First-principles data

(10-14) GB in Ru with C occupying interstitial sites 1 and 2 and S substituting for Ru at the compressed site by r2SCAN -> segregation energy per defect -1.46 eV, boundary energy -0.684 J/m², excess volume 0.830 Å
H-decorated Σ11(113) boundary in Rh (interstitial position 1) by LDA (Quantum ESPRESSO, on a learned potential's structure) -> segregation energy per defect -0.205 eV
Co Σ3(111) GB with a vacancy at the tight site (7× supercell) by PET-MAD (a learned potential) -> segregation energy per defect -0.104 eV, boundary energy 0.887 J/m², excess volume 0.218 Å
Ru (11-24) GB + 2 S (interstitial, sites 1 and 3) by PET-MAD (a learned potential) -> segregation energy per defect -1.48 eV, boundary energy 0.232 J/m², excess volume 0.981 Å
Ru (10-15) GB + 2 C (interstitial, sites 1 and 2) by PET-MAD (a learned potential) -> segregation energy per defect -1.11 eV, boundary energy 0.598 J/m², excess volume 0.380 Å
Σ13(510) boundary of Cu with S occupying interstitial position 1 by PET-MAD (a learned potential) -> segregation energy per defect -0.552 eV, excess volume 0.674 Å
Σ7(123) molybdenum grain boundary with carbon segregated to interstitial site 1 in a cell enlarged 2-fold by PET-MAD (a learned potential) -> segregation energy per defect -1.69 eV, boundary energy 1.01 J/m², excess volume 0.246 Å
Σ13(134) boundary of Cu with C segregated to both interstitial position 1 and the compact substitutional site by PET-MAD (a learned potential, grain ang: 12.5, relaxed ang: 8) -> segregation energy per defect -1.09 eV, boundary energy -0.161 J/m², excess volume 0.527 Å
Co Σ5(210) grain boundary with B at both interstitial site 1 and the loose substitutional site by PET-OMATPES (a learned potential) -> segregation energy per defect -1.75 eV, boundary energy -2.57 J/m², excess volume 0.860 Å
Σ5(210) rhodium grain boundary with silicon segregated to interstitial position 1 and the host atom at the compressed site removed by PET-MAD (a learned potential) -> segregation energy per defect -1.12 eV, excess volume 1.20 Å
Σ9(114) Mo GB + O_Mo (loose site) by LDA (Quantum ESPRESSO, on a learned potential's structure) -> segregation energy per defect -2.47 eV, boundary energy 0.196 J/m²
a Σ9(221) grain boundary in Cu with O in hole 1 by PET-MAD (a learned potential, grain ang: 18, relaxed ang: 13) -> segregation energy per defect -0.842 eV, excess volume 0.438 Å
Σ7 twist (111) grain boundary in Cu with Si in hole 3 and its tight atom taken out by PET-MAD (a learned potential) -> segregation energy per defect -0.624 eV, boundary energy 0.345 J/m², excess volume 0.411 Å
Σ11(113) grain boundary in Ir with H in hole 1 and H in hole 2 and Si for its roomy atom and Si for its tight atom, in a 2-fold cell by PET-MAD (a learned potential) -> segregation energy per defect -0.289 eV, boundary energy -0.302 J/m², excess volume 1.53 Å
Σ3(112) CSL boundary in Ir hosting phosphorus in interstitial void no. 1 by PET-MAD (a learned potential) -> segregation energy per defect -0.864 eV, boundary energy 0.0808 J/m², excess volume 0.765 Å
Σ7(123) W GB whose interstitial site 1 is occupied by N by PET-MAD (a learned potential) -> segregation energy per defect -2.45 eV, boundary energy 0.189 J/m², excess volume 0.374 Å
(11-22) grain boundary in ruthenium with oxygen occupying interstitial position 1 by r2SCAN (our DFT code, on a learned potential's structure, coarse mesh) -> segregation energy per defect -0.235 eV, boundary energy 0.63 J/m²
a Σ5(210) grain boundary in Rh with S in hole 1 and Si for its tight atom by r2SCAN (our DFT code, on a learned potential's structure, mesh ang: 32) -> segregation energy per defect -1.17 eV, boundary energy -0.823 J/m²
Cu Σ17(410) GB with a loose-site vacancy and a tight-site vacancy by PET-MAD (a learned potential) -> segregation energy per defect -0.335 eV, boundary energy 1.99 J/m², excess volume 0.842 Å
Σ27(115) grain boundary in Cu with substitutional Cl at the loose site by PET-MAD (a learned potential) -> segregation energy per defect -0.734 eV, boundary energy 0.0686 J/m², excess volume 1.43 Å
a (11-24) grain boundary in Ru, second form, with its roomy atom taken out and its tight atom taken out by PET-MAD (a learned potential) -> segregation energy per defect -0.923 eV, boundary energy 3.12 J/m², excess volume 0.671 Å
a Σ19(116) grain boundary in Cu with C in hole 1 and S in hole 2 and C for its roomy atom by PET-MAD (a learned potential) -> segregation energy per defect -0.733 eV, boundary energy -0.11 J/m², excess volume 0.936 Å
N-decorated Σ11(113) boundary in Co (interstitial position 1) by r2SCAN (our DFT code, relaxing) -> segregation energy per defect -0.23 eV, boundary energy 0.195 J/m², excess volume 0.404 Å, specific resistance 0.9147 fΩ m²
a Σ11(113) grain boundary in Rh with B in hole 1 by r2SCAN -> segregation energy per defect -0.708 eV, boundary energy -0.443 J/m², excess volume 0.485 Å, specific resistance 0.3522 fΩ m²